Calculated properties

We ran r2SCAN meta-GGA on Nd3TiSb5(11-20) in P63/mcm and found that its surface formation energy is 0.7 J m-2.